Computed values

| Crystal | Space group | System | Method | Remark | Result |
|---|---|---|---|---|---|
| CaZn2Al2 | I4/mmm, No. 139 | r2SCAN structure | PBEsol + Boltzmann transport with a constant relaxation time | the same calculation in r2SCAN missed its lab check on Hall coefficients for a constant mean free path | ordinary weak-field Hall coefficient at 295 K (negative if electron-like) (field along a) 0.911 ×10⁻¹⁰ m³/C; ordinary weak-field Hall coefficient at 295 K (negative if electron-like) (field along c) 0.387 ×10⁻¹⁰ m³/C; ordinary weak-field Hall coefficient at 295 K (negative if electron-like) (averaged over directions) 0.737 ×10⁻¹⁰ m³/C |
| 4H-SiC | - | magnesium substituting for carbon (MgC), on the 2a site with 4 Si neighbours at a mean 1.89 Å | HSE06 | the host's gap may be too narrow | transition level above valence band (+4/+3) 0.74 eV; transition level below conduction band (+4/+3) 2.40 eV; transition level above valence band (+3/+2) 1.23 eV; transition level below conduction band (+3/+2) 1.91 eV; transition level above valence band (+2/0) 1.83 eV; transition level below conduction band (+2/0) 1.30 eV |
| rhombohedral perovskite LaAlO3 | - | magnesium substituting for aluminum (MgAl), in its lowest form at each charge | HSE06 | rough, as the host's stress is far from linear; not checked against measurements | pressure coefficient of the transition level's height above the valence band (+1/0) -6 meV/GPa; pressure coefficient of the transition level's depth below the conduction band (+1/0) -3 meV/GPa |
| H/Si(100)-(2×1) (two H per dimer, one on each atom) | - | recoil ejection of SiH from the surface, kick 25° from the outward normal at a random open azimuth to the group SiH as a whole, which has 3 Si-Si bonds to the surface and whose Si lies 1.39 Å below the highest atom, 1.18 nm² cell at 0 K | RPBE on r2SCAN geometries | the same calculation in r2SCAN missed its lab check on differences between elements' cohesive energies | frozen-atom removal energy (to take neutral SiH far away with every atom frozen) 6.42 eV |